DFT results

At the PET-MAD-S 1.6+D3(BJ) (machine-learned potential) level, InAl4P4N (R3m) shows a volume of 19 Å³ per atom.